Computed values

rhombohedral Ag3K3As2 [R-3m, no. 166], Ge incorporated on the As sublattice, 1 in every 8 substituted by DFT-HSE06 (remark: doubtful) → theoretical widest DOS gap near the Fermi level EF 0.501 eV, theoretical E_LUMO − E_HOMO 0.501 eV